Calculated properties

formula & space group & system & method & remark & result \\
\hline
monoclinic ZrO2 & - & fluorine incorporated on the oxygen sublattice (F_O), charge 0, spin 1/2, on the O site with 3 Zr at a mean 2.09 Å, about C1 symmetry, nucleus: Zr with 7 O at 2.08 to 2.27 Å, 3.25 Å from the atom with the most spin & hybrid DFT (HSE06) & hardly checked against measurements for such a metal; much of the isotropic part may be the PAW potential's error; the isotropic part is numerically unsure by about 3 MHz; the orbital term is left out, and may be large; the isotropic part lacks core polarization & ⁹¹Zr isotropic hyperfine coupling constant 27.7 MHz \\
gallium arsenide GaAs & F-43m, cubic & Bi solute atom at an As lattice site, coherent TB on (111),, twinned by rotation, not reflection, net charge 0 & r2SCAN (VASP) & - & Bader charge on Bi at the site closest to the fault plane -0.3 e; minimum Bi–Ga separation for the site nearest the fault plane 2.640 Å; off-center displacement of Bi at the site closest to the fault plane 0.01 Å; bismuth Bader net charge away from the fault (bulk-like site) -0.3 e; minimum Bi–Ga distance far from the fault plane 2.639 Å; off-center displacement of Bi far from the fault 0.00 Å \\
SiO on Ru/Si-terminated RuSi(110) (CsCl prototype) & - & - & RPBE//rev-vdW-DF2 & the same calculation in rev-vdW-DF2 missed its lab check; a pose that displaces a surface atom is lower & E_ads (negative if bound) -1.61 eV; formation energy relative to H2O(g), SiH4(g) and H2(g) -0.26 eV \\
near-interface oxygen vacancy in a-Al2O3/a-SiO2 & - & 5.2 Å from interface 1 in a-Al2O3, coordinated by 4 Al & hybrid DFT (HSE06) & one site in one model; shallow levels aren't counted; a nearby site is lower; a lower state of another sort isn't counted; includes a wider rearrangement of the stack; a lower structure may be missing & lowest-formation-energy charge state with the Fermi level at the valence band edge of amorphous Al2O3 2 e; defect charge state with the Fermi level at the conduction band edge of amorphous Al2O3 -2 e \\